DFT results

crystal & symmetry & system & theory & remark & result & measured \\
\hline
zinc-blende boron nitride & - & - & GW (G0W0@PBE) & - & calculated VBM–CBM gap 6.06 eV & band gap 6.17 eV (zincblende) \\
titanium dioxide (anatase) & - & uniaxial ε_[110] = +1%, ε⊥ = 0 & PBE & - & ⟨dNN⟩ 1.957 Å; shortest O–X distance (X in the first shell) 1.957 Å; distance from O to its farthest first-shell neighbor 2.005 Å & - \\
Mo2N & R-3m & +1.12% shear strain between [0001] and [1-100] & RPBE & - & density of states within about 0.2 eV of the Fermi energy 0.564 states/eV per atom; Fermi-surface average of vF 4.113 10⁵ m/s & - \\
orthorhombic PdNiS2 & Pmm2, orthorhombic & - & RPBE & doubtful: it includes the strain energy of another functional's geometry & formation enthalpy -0.24 eV per atom & - \\
In2SiS & R3m & - & SevenNet-0 (machine-learned potential) & without LO-TO splitting & highest-frequency Γ mode without LO–TO splitting 294 cm-1 & - \\
WNb2Mo3Co7 & R3m & - & PBEsol & - & average volume per atom 12.6 Å^3/atom & - \\
trigonal Al3PAs2 & P3m1, trigonal & biaxially strained by -2.4% in the (0001) plane & PBEsol & without LO-TO splitting & highest-frequency Γ mode without LO–TO splitting 437 cm-1 & - \\
orthorhombic ScTaV2Re2 & Imm2, orthorhombic & pressure: 8 GPa & PBEsol & - & average volume per atom 15.2 Å^3/atom & - \\
orthorhombic MnCoPdNi & Pmmm, orthorhombic & biaxially strained by +1% in the (001) plane & PBEsol & - & unit-cell parameter a 3.637 Å; cell length b 3.652 Å; cell parameter along the c axis 3.640 Å; D_calc 9.581 g/cm^3; ⟨dNN⟩ 2.573 Å; shortest Co–X distance (X in the first shell) 2.573 Å & - \\
L12 NaPb3 & - & - & rSCAN & doubtful: the k-mesh, or the interpolation on it, may be too coarse & density of states within about 0.2 eV of the Fermi energy 0.491 states/eV per atom & - \\
ZrTiS4 & P-3m1 & -1.2% biaxial strain in the (0001) plane & MACE-MPA-0+D3(BJ) (machine-learned potential) & without LO-TO splitting & highest-frequency Γ mode without LO–TO splitting 354 cm-1 & - \\
tetragonal Ba2TiNbO6 & P4/mmm, tetragonal & - & MS2 & - & calculated VBM–CBM gap 0.00 eV & - \\
hexagonal ZnSiN2 (zinc silicon nitride) & P-6m2, hexagonal & pressure: 4 GPa & rev-vdW-DF2 & - & unit-cell parameter a 3.163 Å; cell parameter along the c axis 5.279 Å; D_calc 4.410 g/cm^3; ⟨dNN⟩ 1.826 Å; shortest Si–X distance (X in the first shell) 1.826 Å; distance from Si to its farthest first-shell neighbor 1.826 Å & - \\
Bh CoPt & P-6m2, hexagonal & - & PBEsol & - & calculated VBM–CBM gap 0.00 eV & CoPt (phase not stated): band gap 0 eV (metallic, no gap) \\
hexagonal HfNbN2 & P-6m2, hexagonal & - & LDA & - & density of states within about 0.2 eV of the Fermi energy 0.336 states/eV per atom; Fermi-surface average of vF 4.719 10⁵ m/s & - \\
trigonal Ti4Al2CN & P-3m1, trigonal & - & LDA & - & density of states within about 0.2 eV of the Fermi energy 0.436 states/eV per atom & - \\